First-principles data

According to DFT (r2SCAN), Ga substituting for Fe (Ga_Fe) in FeIrO4 [I4_1md] (1 in 4) has a lattice constant a of 6.284 Å, a lattice constant c of 6.081 Å and a mean distance from the doped site to its 6 nearest neighbours of 1.953 Å.
According to DFT (r2SCAN), Zr substituting for Sc in Sc4TiN4 [I4/m] (1 in 16) has a lattice constant a of 7.020 Å, a lattice constant c of 4.508 Å, a mean distance from the doped site to its 5 nearest neighbours of 2.246 Å and a change in volume per atom of 0.343 %.